Computed values

Al3IrTa2 (P63/mmc, hexagonal) was studied in DFT-PBEsol, where its cell volume per atom equals 15.1 Å^3/atom.
Within DFT-PBEsol, CrMoW2C4 (P-62m, hexagonal) is found to have a cell volume per atom of 9.8 Å^3/atom.
Within DFT-r2SCAN, Sr2AlGeAs (P21/m) is found to have a cell volume per atom of 29.8 Å^3/atom.
ordered MgGeP0.5SbAs0.5 (C2, monoclinic) was studied in DFT-PBEsol, where its cell volume per atom equals 26.8 Å^3/atom.
IrAgTe2 (R-3m, rhombohedral) was studied in DFT-PBEsol, where its cell volume per atom equals 27.1 Å^3/atom.
ordered Rb2KAs0.5P0.5 (C2/m, monoclinic) was studied in DFT-HSE06, where its cell volume per atom equals 39.9 Å^3/atom.
Within DFT-HSE06, NiRu3Zr2Ge3 (Amm2, orthorhombic) is found to have a cell volume per atom of 15.4 Å^3/atom.
ZnCdSi2As4 (C2) was studied in DFT-r2SCAN, where its cell volume per atom equals 22.7 Å^3/atom.
ordered In0.8Al0.1Ga0.1P0.6Sb0.4 (C2, monoclinic) was studied in DFT-PBEsol (remark: doubtful: it relaxed to a cell whose proportions differ from the given one's by over 8%), where its cell volume per atom equals 27.7 Å^3/atom.
Within DFT-r2SCAN, PdRh2Mg6 (P-3m1, trigonal) is found to have a cell volume per atom of 16.7 Å^3/atom.
GaAlZnSiAs4 (I-4, tetragonal) was studied in DFT-r2SCAN, where its cell volume per atom equals 22.1 Å^3/atom.
Within PET-OMat-S (machine-learned potential), AgInSbS4 (Imma) is found to have a cell volume per atom of 23.8 Å^3/atom.